Simulation summary

When free carriers (electrons) in Bi₂Sn₂Te₅ (P3̄m1) is calculated with HSE06 with spin–orbit coupling, the Seebeck coefficient (1e+18 cm⁻³ doping, 900 K) is 90 μV/K, the Seebeck coefficient (1e+19 cm⁻³ doping, 900 K) is 81 μV/K and the Seebeck coefficient (1e+20 cm⁻³ doping, 900 K) is -12 μV/K.
We ran r²SCAN on LiMgPO4 (Pnma) and found that its mean vibrational wavenumber of the Li sublattice is 335 cm⁻¹, its mean vibrational wavenumber of the Mg sublattice is 318 cm⁻¹, its mean vibrational wavenumber of the P sublattice is 652 cm⁻¹ and its mean vibrational wavenumber of the O sublattice is 523 cm⁻¹.
When YFeCo₃B (P6/mmm) is calculated with GGA-PBEsol, the spin-resolved plasma frequency ωp (each spin) is 1.3 eV, the N(EF) per spin is 0.48 per eV per atom, the electron–phonon coupling constant λ for each spin channel is 0.51 and the transport electron-phonon coupling constant for each spin channel is 0.44.
When Ca₂PF (Pmmn) (at 600 K) is calculated with r²SCAN, the κ_lat is 3.2 W/(m K), the isotopically pure lattice thermal conductivity is 3.2 W/(m K), the lattice thermal conductivity at a crystallite size of 100 nm is 2.7 W/(m K), the thermal diffusivity α (lattice only) is 1.7 mm²/s, the heat capacity at constant volume (Cv) is 1.91 MJ/(m³ K) and the heat-capacity-weighted mean anharmonic linewidth relative to frequency (%) is 4.2.
We ran r2SCAN and HSE06 on RuSiP₃O₁₁ (R3̄c) and found that its centre of the most intense infrared absorption band is 1130 cm⁻¹, its IR intensity of the most intense mode is 3795 km/mol, its total IR intensity is 15084 km/mol and its highest polar LO phonon frequency is 1328 cm⁻¹.
We ran r²SCAN on stannite-type CuZn₂GaS₄ (at 300 K) and found that its cutoff frequency for 50% of the phonon heat transport is 43 cm⁻¹ and its cutoff frequency for 90% of the phonon heat transport is 78 cm⁻¹.
When BaMg4Ge3 (P4/mmm) is calculated with r²SCAN, the mean vibrational wavenumber of the Ba sublattice is 85 cm⁻¹, the mean vibrational wavenumber of the Mg sublattice is 217 cm⁻¹ and the mean vibrational wavenumber of the Ge sublattice is 142 cm⁻¹.
When CuGaTeS (Cc) is calculated with r²SCAN, the average self-force constant of Cu is 64 N/m, the average self-force constant of Ga is 142 N/m, the average self-force constant of Te is 140 N/m and the average self-force constant of S is 145 N/m.
When AgBiSF₂ (Cmcm) is calculated with r²SCAN (remark: without LO-TO splitting), the highest-frequency Γ mode without LO–TO splitting is 393 cm⁻¹.
We ran r²SCAN on NaGdO₂ (I4₁/amd) and found that its average self-force constant of Na is 69 N/m, its average self-force constant of Gd is 229 N/m and its average self-force constant of O is 131 N/m.
When β-zirconium monosilicide (Cmcm) is calculated with r2SCAN with spin–orbit coupling (remark: The undoped crystal's own electrons and holes change the coefficient by 10 μV/K or more up to 10²¹ per cm³ at 300 K, up to 10²¹ at 600 K and up to 10²¹ at 900 K, and the second set's often at heavier doping and lower temperature too. Those values, of which some even have their sign reversed, hang on the overlap, and on giving electrons and holes the same relaxation time. HSE06 gives these bands no gap), the thermopower S (undoped, c direction, 300 K) is -10 μV/K, the thermopower S (undoped, c direction, 600 K) is -18 μV/K and the thermopower S (undoped, c direction, 900 K) is -25 μV/K.
We ran r²SCAN on sternbergite (AgFe₂S₃) and found that its magnetic moment per atom is 0.0 μB per atom.
When TlLuSe2 (R-3m) is calculated with r2SCAN+rVV10, the mean vibrational wavenumber of the Tl sublattice is 44 cm⁻¹, the mean vibrational wavenumber of the Lu sublattice is 99 cm⁻¹ and the mean vibrational wavenumber of the Se sublattice is 135 cm⁻¹.
When TiTaVO₆ (P4₂nm) is calculated with r2SCAN+U (remark: without LO-TO splitting), the highest-frequency Γ mode without LO–TO splitting is 843 cm⁻¹.
We ran r²SCAN on pyrochlore yttrium dititanate and found that its rms atomic displacement of yttrium per Cartesian direction at 298 K is 0.103 Å, its rms atomic displacement of titanium per Cartesian direction at 298 K is 0.099 Å and its rms atomic displacement of oxygen per Cartesian direction at 298 K is 0.076 Å.
We ran r²SCAN on sodium selenate (Na₂SeO₄) (Fddd) (at 300 K) and found that its κL along a is 1.6 W/(m K), its lattice thermal conductivity κl in the b direction is 1.7 W/(m K) and its c-axis phonon thermal conductivity kph is 2.0 W/(m K).